[r2SCAN] Ba₂GaSn₆ (Fm-3m, no. 225), point defect Si(Ga), 1/4 substitution: lattice constant a = 10.37 Å
[PBEsol] Co₄Ni₅Cu (Cm, no. 8): lattice constant a = 15.10 Å, lattice constant b = 2.452 Å, lattice constant c = 5.863 Å, density = 9.386 g/cm³, mean distance to the nearest neighbour = 2.422 Å, β of the conventional cell = 104.9 °
[r2SCAN] MnCoNiSe₃, two-dimensional (2D) nanosheet (remark: doubtful): lattice constant a = 3.529 Å, lattice constant b = 10.61 Å, height between the outermost atoms = 3.371 Å
[r2SCAN] CaPtZnAl₂ (I4mm, no. 107): lattice constant a = 4.164 Å, lattice constant c = 11.00 Å
[r2SCAN] Y4Se3S (Pm-3m), La substituting for Y (next to 6 Se), 1 in 16: lattice constant a = 5.730 Å, mean distance from the doped site to its 6 nearest neighbours = 2.942 Å, change in volume per atom = 1.316 %
[PBEsol] monoclinic zirconium dioxide, point defect Ga(Zr), 1/8 substitution: lattice constant a = 5.129 Å, lattice constant b = 5.148 Å, lattice constant c = 5.303 Å, mean distance from the doped site to its 7 nearest neighbours = 2.142 Å, change in volume per atom = -0.889 %
[PBEsol] Ta₃Cr (P4/mmm, no. 123): lattice constant a = 3.145 Å, lattice constant c = 6.487 Å, density = 15.39 g/cm³, mean distance to the nearest neighbour = 2.717 Å, mean distance from Ta to its 8 nearest neighbours = 2.780 Å
[PBEsol] L12 Fe₃Ge, point defect Ag(Fe), 1/24 substitution: lattice constant a = 3.603 Å, mean distance from the doped site to its 12 nearest neighbours = 2.619 Å, change in volume per atom = 1.579 %
[PBEsol] ScHf₂Zr₄Ti (P4/mmm, no. 123), point defect Mg(Ti), 1/4 substitution: lattice constant a = 4.415 Å, lattice constant c = 8.830 Å, mean distance from the doped site to its 12 nearest neighbours = 3.141 Å, change in volume per atom = 0.631 %
[HSE06] delafossite LaCuO₂, point defect Li(Cu), 1/8 substitution: lattice constant a = 3.824 Å, lattice constant c = 17.10 Å, mean distance from the doped site to its 2 nearest neighbours = 1.801 Å, change in volume per atom = -0.191 %
[r2SCAN] Cu₂SiS₃ (Cm, no. 8), point defect Cl(S) (next to 3 Cu and 1 Si), 1/18 substitution: lattice constant a = 6.364 Å, lattice constant b = 10.92 Å, lattice constant c = 6.135 Å, mean distance from the doped site to its 4 nearest neighbours = 2.625 Å, change in volume per atom = 1.786 %
[r2SCAN] La6AsP2Te3 (P-1), Se substituting for P, 1 in 8: lattice constant a = 4.402 Å, lattice constant b = 9.022 Å, lattice constant c = 10.04 Å, mean distance from the doped site to its 6 nearest neighbours = 3.083 Å, change in volume per atom = 0.154 %